Computed values

formula & symmetry & system & expt. & functional & remark & result \\
\hline
InGaAsSb & P-4m2 & - & - & DFT (r2SCAN) & - & unit-cell edge length a 4.322 Å; c-axis length 12.30 Å \\
CaCdI4 & C2/m & neutral O interstitial, 36-atom cell & - & HSE06+D3(BJ) & - & calculated maximum gap around the Fermi energy 3.104 eV; calculated highest occupied to lowest unoccupied eigenvalue gap 3.104 eV \\
SnPtO4 & P2/m & Sb substituting for Sn (SbSn), 1 in 4 & - & hybrid DFT (HSE06) & doubtful: it includes the strain energy of another functional's geometry & substitution energy E_sub 1.44 eV \\
ordered Hf0.5Zr0.5S2 & C2/c & 2D sheet, 1 layer & - & HSE06+D3 & - & calculated smallest direct gap 2.059 eV \\
stannite-type CZTSe & - & Ti substituting for Sn (TiSn), 1 in 5 & undoped Cu2ZnSnSe4 (I-4): band gap 1.04 eV & hybrid DFT (HSE06) & - & calculated maximum gap around the Fermi energy 1.006 eV; calculated highest occupied to lowest unoccupied eigenvalue gap 1.006 eV \\
ScSbTe3 & Pnma & Y substituting for Sc, 25% Y & - & DFT (r2SCAN) & - & calculated maximum gap around the Fermi energy 0.806 eV; calculated highest occupied to lowest unoccupied eigenvalue gap 0.806 eV \\
La2Ir4ZnGe3 & P-4m2 & Hg substituting for Zn (HgZn), 1 in 4 & - & hybrid DFT (HSE06) & - & substitution energy E_sub 1.29 eV \\
In2Al5As7 & R3m & Pb substituting for In (site 1 of 2), 1 in 6 & - & mBEEF & doubtful & total spin magnetic moment of the cell 0.250 μB; highest spin magnetic moment among all atomic sites 0.038 μB \\
cubic aluminum antimonide & - & Ge substituting for Al (GeAl), 1 in 27 & undoped AlSb (sphalerite, F-43m): band gap 1.6 eV (298 K) & hybrid DFT (HSE06) & doubtful: the k-mesh, or the interpolation on it, may be too coarse & calculated maximum gap around the Fermi energy 0.520 eV; total spin magnetic moment of the cell 1 μB; highest spin magnetic moment among all atomic sites 0.131 μB \\
Ti3AlC2 & P63/mmc & Ni substituting for Al, 1 in 8 & - & DFT (PBEsol) & - & substitution energy E_sub 1.50 eV \\
ordered W0.25Mo0.75Se2 & Imm2 & - & - & r²SCAN+rVV10 & - & unit-cell edge length a 3.304 Å; b-axis lattice constant 26.21 Å; c-axis length 5.724 Å \\
ordered Ga0.75Al0.25As0.5Sb0.5 & Pm & neutral antisite Al on the Sb sublattice (AlSb) (next to 4 Ga), 32-atom cell, from the pure elements & - & hybrid DFT (HSE06) & doubtful: it includes the strain energy of another functional's geometry & defect formation energy 2.03 eV \\
Ca2Rh3CuSb4 & C222 & - & - & r²SCAN+SOC & - & electronic DOS in a window of about ±0.4 eV centered on the Fermi energy 0.506 states/eV per atom \\
CoCuSn4 & R-3m & - & - & hybrid DFT (HSE06) & doubtful: it includes the strain energy of another functional's geometry & ΔH_f 0.09 eV/atom \\
ordered Mg0.5Cd0.5Se0.5Te0.5 & Cc & - & - & DFT-LDA & - & electron effective mass 0.11 m0 \\
Sr6RhPt & P-31c & - & - & hybrid DFT (HSE06) & - & electronic DOS in a window of about ±0.4 eV centered on the Fermi energy 0.523 states/eV per atom \\
SrAuAs & I41md & (110) surface, 6.2 Å film & - & hybrid DFT (HSE06) & - & calculated smallest direct gap 0.965 eV \\
Pd9GaSn2 & I4mm & neutral antisite Ga on the Sn sublattice (GaSn) (site 2 of 2), 24-atom cell & - & DFT (r2SCAN) & - & electronic DOS in a window of about ±0.4 eV centered on the Fermi energy 0.331 states/eV per atom \\
Nb2PdPtGe2 & Pmc21 & - & - & DFT (r2SCAN) & - & calculated bandgap energy 0.00 eV \\
chromium triiodide (CrI3) & P-31m & neutral H interstitial (H(i)), 24-atom cell, Cr-rich & - & r²SCAN+rVV10 & - & defect formation energy 1.24 eV \\
D022 niobium trialuminide & I4/mmm & In substituting for Al (InAl) (site 2 of 2), 3.7% In & - & hybrid DFT (HSE06) & - & electronic DOS in a window of about ±0.4 eV centered on the Fermi energy 0.129 states/eV per atom \\
Cu2HgSiS3Se & Cm & - & - & PET-OMat-S (machine-learned potential) & - & Voigt–Reuss–Hill shear modulus 26.16 GPa; modulus of elasticity (Hill average) 69.53 GPa; VRH Poisson's ratio 0.329; polycrystalline P-wave velocity 4.366 km s⁻¹; transverse wave speed c_T in a polycrystalline solid 2.205 km s⁻¹; Debye temperature Θ_D from the average sound velocity 269.0 K \\
SrCa2Te3 & P-3m1 & - & - & hybrid DFT (HSE06) & - & ΔH_f -1.88 eV/atom \\
IrCu2O5 & C2/c & - & - & DFT (r2SCAN) & - & electronic DOS in a window of about ±0.4 eV centered on the Fermi energy 0.628 states/eV per atom \\